Crystal & System & Functional & Remark & Energy of the conduction valley at K relative to the valley between Γ and K (undoped host) [eV] & Change on doping in the energy of the conduction valley at K relative to the valley between Γ and K [eV] \\
\hline
2H-MoS2 (P63/mmc) with Sb on 2.08% of the S sites (7.7×10²⁰ cm⁻³) & bulk layered crystal, periodic array of neutral dopants, at the undoped r2SCAN+rVV10 lattice, no spin-orbit coupling & TASK on r2SCAN+rVV10 geometries & not checked against measurements & -0.072 & 0.063 \\